Computed values

Task: estimate the HSE06 + transition-state theory with a kT/h prefactor result for an O vacancy near the interface of amorphous SiO2 on amorphous InGaZnO4 (model 2) (1.2 Å into the amorphous InGaZnO4 from interface 1, total charge +1, reaction: H in the O vacancy → the vacancy + H on a nearby anion) (remark: one path at one site in one model; the products have a lower arrangement; not checked against measurements).
Answer: base-10 logarithm of the reverse rate constant (s⁻¹) including zero-point energy at 125 °C 6.2 and base-10 logarithm of the reverse rate constant (s⁻¹) including zero-point energy at 400 °C 9.2

Task: estimate the HSE06 + transition-state theory with a kT/h prefactor result for near-interfacial V_O in an amorphous HfO2/SiO2 bilayer, both layers amorphous (0.8 Å into the amorphous SiO2 from interface 1, total charge +2, reaction: H in the O vacancy + H on a nearby anion → the vacancy + H2) (remark: one path at one site in one model; an end point may not be fully relaxed; may include a change elsewhere in the stack; more than one step, with one saddle converged; the products have a lower arrangement; not checked against measurements).
Answer: base-10 logarithm of the reverse rate constant (s⁻¹) including zero-point energy at 125 °C -1.2 and base-10 logarithm of the reverse rate constant (s⁻¹) including zero-point energy at 400 °C 4.8

Task: estimate the r²SCAN+rVV10 + transition-state theory with a kT/h prefactor result for a near-interface Si dangling bond with two Si and one O back-bonds at SiO2 on Si-strained Si0.75Ge0.25(001) (0.7 Å into the Si0.75Ge0.25 from interface 2, total charge 0, reaction: Si• + H2O → Si-OH + H) (remark: one path at one site in one model; the released atom ends up bonded, not free; not checked against measurements).
Answer: base-10 logarithm of the reverse rate constant (s⁻¹) including zero-point energy at 125 °C -3.0 and base-10 logarithm of the reverse rate constant (s⁻¹) including zero-point energy at 400 °C 3.7

Q: What does HISS + transition-state theory with a kT/h prefactor give for an O vacancy near the interface of amorphous Al2O3 on amorphous InGaZn4O7 (6.4 Å into the amorphous InGaZn4O7 from interface 1, total charge +1, reaction: H in the O vacancy → the vacancy + H on a nearby anion) (remark: one path at one site in one model; the products have a lower arrangement; not checked against measurements)?
A: The base-10 logarithm of the reverse rate constant (s⁻¹) including zero-point energy at 125 °C is -0.6 and the base-10 logarithm of the reverse rate constant (s⁻¹) including zero-point energy at 400 °C is 5.2.

Q: What does r²SCAN + transition-state theory with a kT/h prefactor give for a Si dangling bond (three C back bonds) near the interface of SiO2 with the polar faces of 4H-SiC (0.8 Å into the 4H-SiC from interface 1, the Si face, (0001), of 4H-SiC against SiO2, total charge -1, reaction: Si-H → H in one of that atom's back bonds) (remark: one path at one site in one model; the bonds that change differ from those named; the same calculation in HSE06 missed its lab check)?
A: The base-10 logarithm of the reverse rate constant (s⁻¹) including zero-point energy at 125 °C is 10.0 and the base-10 logarithm of the reverse rate constant (s⁻¹) including zero-point energy at 400 °C is 11.4.

Task: estimate the HSE06 + transition-state theory with a kT/h prefactor result for dangling bond on a silicon atom with two Si and one O nearest neighbors, in the vicinity of the interface of the Si(001)/SiO2/HfO2 stack (0.5 Å into the Si from interface 4, the lower (001) face of Si against SiO2, total charge -1, reaction: Si-H + H in a bond of the channel → bare Si + H2) (remark: one path at one site in one model; the bonds that change differ from those named; the products have a lower arrangement; this method missed its lab check).
Answer: base-10 logarithm of the reverse rate constant (s⁻¹) including zero-point energy at 125 °C 4.9 and base-10 logarithm of the reverse rate constant (s⁻¹) including zero-point energy at 400 °C 8.4

Task: estimate the r²SCAN + transition-state theory with a kT/h prefactor result for a dangling bond of O3≡Ge• type near the Ge(001)/GeO2 interface (3.7 Å into the amorphous GeO2 from interface 2, total charge 0, reaction: Ge-H + H′2 → Ge-H′ + HH′) (remark: one path at one site in one model; the products have a lower arrangement; not checked against measurements).
Answer: base-10 logarithm of the reverse rate constant (s⁻¹) including zero-point energy at 125 °C -22.9 and base-10 logarithm of the reverse rate constant (s⁻¹) including zero-point energy at 400 °C -8.0

Task: estimate the HISS + transition-state theory with a kT/h prefactor result for a dangling bond on an As atom bonded to one Al, one Ga and one In, near the interface of Al2O3 with As-terminated In0.5Ga0.5As(001) (1.1 Å into the In0.5Ga0.5As from interface 1, the upper As-terminated (001) face of In0.5Ga0.5As against Al2O3, total charge 0, reaction: among the atoms of As• + HF, a step that breaks F-H and forms As-H) (remark: one path at one site in one model; a more direct path may be much lower; not checked against measurements).
Answer: base-10 logarithm of the reverse rate constant (s⁻¹) including zero-point energy at 125 °C 2.6 and base-10 logarithm of the reverse rate constant (s⁻¹) including zero-point energy at 400 °C 7.0

Q: What does HSE06 + transition-state theory with a kT/h prefactor give for a Si dangling bond (backed by three Si, a centre of the Pb family) near the interface of interface model 2 of SiO2 on Si(001) (1.2 Å into the Si from interface 2, total charge 0, reaction: Si-H + HF → Si-F + H2) (remark: one path at one site in one model; more than one step, with one saddle converged; the products have a lower arrangement; not checked against measurements)?
A: The base-10 logarithm of the reverse rate constant (s⁻¹) including zero-point energy at 125 °C is -10.9 and the base-10 logarithm of the reverse rate constant (s⁻¹) including zero-point energy at 400 °C is -1.0.

Q: What does HISS + transition-state theory with a kT/h prefactor give for an O vacancy near the interface of SiO2 on Si0.5Ge0.5(001) strained to Si (0.9 Å into the Si0.5Ge0.5 from interface 1, total charge 0, reaction: Si-Si + H2 → Si-H + H-Si) (remark: one path at one site in one model; not checked against measurements)?
A: The base-10 logarithm of the reverse rate constant (s⁻¹) including zero-point energy at 125 °C is -15.7 and the base-10 logarithm of the reverse rate constant (s⁻¹) including zero-point energy at 400 °C is -3.8.